Simulation summary

With LDA, we obtain for the (100) surface of LaNiGeN (space group P4/nmm) (7.6 Å film) a N(E) within ~0.2 eV of EF of 0.561 states/eV per atom.
Calculations on the (010) surface of Ag2AsSe3 (space group Imm2) (18.0 Å film) with r2SCAN yield a N(E) within ~0.2 eV of EF of 0.404 states/eV per atom.